crystal; symmetry; system; theory; remark; result
amorphous TiO2; -; reaction Ti-O + CH3OH → Ti-OCH3 + H-O of one molecule with one Ti-O bond, at one 1.96 Å bond picked as typical, with the attacked Ti bonded to 6 O, and the leaving O to 3 Ti at angles of 99° and 102° to the bond, with the molecule beside it, before it reacts; r²SCAN+rVV10; "a learned potential made the glass; other bonds change too"; "distance between the attacked Ti and the leaving O 1.92 angstrom; distance of the molecule's oxygen atom from the attacked titanium atom 4.41 angstrom; separation of the migrating hydrogen from the molecule-derived oxygen 0.98 angstrom; leaving O–transferred H separation 4.16 angstrom"
the product complex of the gas-phase ligand exchange TiHBr3 + AlH3 → TiH2Br2 + AlH2Br; -; singlet; ωB97X-D3(BJ); -; "relative entropy at 298 K and 1 bar (vs. separated reactants) -139.9 J/(mol K); r(Ti–Al) for the extra bond linking the two reactants 2.70 angstrom; Mayer bond order of the extra titanium–aluminum bond connecting the two reactant fragments 0.47; r(Ti–H) for the extra bond linking the two reactants 1.81 angstrom; Mayer bond order of the extra titanium–hydrogen bond connecting the two reactant fragments 0.48; Hirshfeld fragment charge (first reactant) -0.10 e"
bare monoclinic HfO2(001); -; "O atom (in C5HF6O2; bonded to C, and to 2 Hf of the surface) of reacted hexafluoroacetylacetone (enol) (split into C5HF6O2 (on Hf and O) and H (on O)), coverage 0.95 per nm²"; PBEsol ΔSCF on r²SCAN+rVV10 geometries; "not checked against measurements; the surface is metastable, as it has a lower form; other products may be lower"; core-level O 1s binding-energy shift relative to O bonded to C in gaseous Hhfac -1.58 eV
a free-standing (110) film of 6 cation layers cut from rutile (P42/mnm) TiO2; -; 2×1 cell, bare, doped with 1 Ba for Ti and 1 O vacancy per 38 Å² cell, dopants in the outermost cation layer; r²SCAN+rVV10; not checked against measurements; "solution energy (taking up rock-salt BaO and giving off rutile TiO2) -0.508 eV per Ba; doping-induced shift of the dopant-side vacuum level relative to the far-side vacuum level -1.28 eV"
thermal ALD of HfN on Hf/N-terminated HfN(100) from HfCl4, then NH3, then H2; -; doses: 10 Pa for 2 s then 100 Pa for 10 s then 100 Pa for 10 s, with 5 s purges; a mean-field microkinetic model on rev-vdW-DF2 (worse than guessing on published processes); "this model missed its lab check; the model lacks some of a nitride's states, so a lack of growth may be false; no growth of HfN; that may be false, as this functional puts deposition too far uphill"; "net growth per cycle (GPC) of Hf at 100 °C 0.00 atoms/nm²; net growth per cycle (GPC) of N at 100 °C 0.011 atoms/nm²; net growth per cycle (GPC) of Hf at 200 °C 0.00 atoms/nm²; net growth per cycle (GPC) of N at 200 °C 0.00 atoms/nm²; net growth per cycle (GPC) of Hf at 300 °C 0.00 atoms/nm²; net growth per cycle (GPC) of N at 300 °C 0.00 atoms/nm²"
m-ZrO2; -; Cl substitutional on O, on the O site with 3 Zr neighbours at a mean 2.09 Å, net spin 0 μB at charge +1 and 1 μB at charge 0; HISS; "the host also self-traps holes; such values missed their lab check"; emission FWHM at 0 K for hole capture in charge state 0 0.56 eV
Ti vacancy in a stack of amorphous HfO2 between TiN(001) electrodes with 5.2 more O per nm²; -; 4.3 Å inside the electrode from interface 1, at a site bonded to 6 N, 8.6×10¹³ per cm²; LAK; "one site in one model; only its sign was checked against measurements"; ΔSBH for electrons (positive = increase in effective work function) 0.06 eV
vanadium nitride V2N; P-31m; Si substitutional on N, the lowest of the inequivalent sites, rich limits set by the pure elements or spontaneous vacancies, ignoring other compounds; optB86b-vdW on r²SCAN geometries; not checked against measurements; "defect formation energy of dissolved Si, V-rich chemical potentials, bulk Si reference 2.36 eV; defect formation energy of dissolved Si, N-rich chemical potentials, bulk Si reference 5.65 eV"
3C-SiC(001) (2×1), H-covered apart from the site; -; "reaction CH3* → CH2* + H* (decomposition of an adsorbed fragment; the group's H moves to a surface Si atom that is bonded to its site) at the two atoms of one dimer (Si-CH3 and bare Si), 1.52 nm² cell"; r²SCAN+rVV10; -; "transition-state interatomic distance of the H–Si bond made in the reaction 1.73 angstrom; transition-state interatomic distance of the C–H bond broken in the reaction 1.60 angstrom; lower bound on the size of the imaginary frequency along the reaction coordinate at the TS 1800 cm^-1"
a-InGaZnO4 with OH coverage of 6.9 nm⁻²; -; "C atom (in C6H18N3Ti; bonded to 3 H and N; one of 6 alike) of the adsorbed product of the step O-H* + Ti(NMe2)4 → O-Ti(NMe2)3* + HNMe2, coverage 0.86 per nm²"; r²SCAN ΔSCF on r²SCAN+rVV10 geometries; "not checked against measurements; one small patch, and a learned potential made the glass; the surface is metastable, as it has a lower form; the product may have lower forms"; "C 1s core-level shift referenced to C with 3 H neighbours and one N neighbour in Ti(NMe2)4 vapour, averaged over 8 such atoms -0.61 eV; initial-state part of the C 1s shift (relative to C bonded to 3 H and N in gaseous Ti(NMe2)4, a mean over 8 such atoms) 0.27 eV; final-state (screening) part of the C 1s shift (relative to C bonded to 3 H and N in gaseous Ti(NMe2)4, a mean over 8 such atoms) -0.88 eV"
one Cr atom adsorbed on 2% biaxially tensile-strained free-standing pristine monolayer 1H-WSe2; -; where it lands, in a periodic sheet of 81 atoms; r²SCAN+rVV10; -; "HOMO level, with the atom-side vacuum level as zero -4.14 eV; lowest unoccupied level relative to vacuum on the atom side -3.99 eV"
Zr; P63/mmc; Ga diffusion via vacancies, on Zr's site, paired with a vacancy of Zr; PBEsol on r²SCAN geometries; the same calculation in r2SCAN missed its lab check on differences between solutes; "diffusion activation energy at the equilibrium vacancy concentration 3.10 eV; extrinsic diffusion activation energy (fixed vacancy concentration) 0.92 eV"
beta-Ga2O3; -; Ca substitutional on Ga, charge 0, spin 1/2, on the Ga site with 6 O at a mean 2.00 Å, about C1 symmetry, nucleus: O with 2 Ga at 1.91 to 2.07 Å and 1 Ca at 2.32 Å, with the most spin; HSE06 hybrid DFT; -; PAW-sphere p spin population of the atom 0.680 electrons
interstitial H in the SiO2/Si(111) interface region; -; 0.8 Å into the amorphous SiO2 from interface 2, bonded to 1 O at charge +1, bonded to 1 Si at charge -1; r2SCAN meta-GGA; "one site in one model; shallow levels aren't counted; its rebonding leaves an atom further out short of a bond"; "equilibrium trap charge state with EF at Ev of Si 1 e; stable charge state at the Si CBM -1 e"
a-InGaZnO (In:Ga:Zn = 2:3:1); -; "In atom (with a share of the trapped electrons; neighbours O at 2.14, 2.15, 2.19 and 2.23 Å; nearest metal In at 2.92 Å; 2.05 Å from the defect) at an O vacancy holding one H (charge -1; as H on metal; the missing O was bonded to 2 In and 2 Ga; nearest metals In at 1.6 Å, In at 2.1 Å, Ga at 2.2 Å, Ga at 2.3 Å and Zn at 3.4 Å)"; LAK on r²SCAN geometries; "such values missed their lab check, which had only other elements; a learned potential made the glass; metals trap two of the electrons, and in HSE06 such forms are almost never as stable as charge +1; the sign means little, as η is near 1"; "QCC C_Q for In-115 211 MHz; η (EFG) 0.97"
clean Cu2O(111) slab; -; "O atom (in C11H19O2; bonded to C, and to Cu of the surface; one of 2 alike) of reacted 2,2,6,6-tetramethyl-3,5-heptanedione (enol) (split into C11H19O2 (on Cu) and H (on O)), coverage 0.81 per nm²"; HSE06 ΔSCF on r²SCAN+rVV10 geometries; "its lab check passed, but had no case like this; another termination may be more stable; the surface is metastable, as it has a lower form; includes a rearrangement of the slab; other products may be lower; less sure, as electrons probably drifted into a level that the hole pulls down"; "O 1s BE (vs. E_vac of the adsorbate-free surface, one-point calibration to experiment) 536.73 eV; O 1s chemical shift referenced to the substrate's own O 1s line 1.06 eV"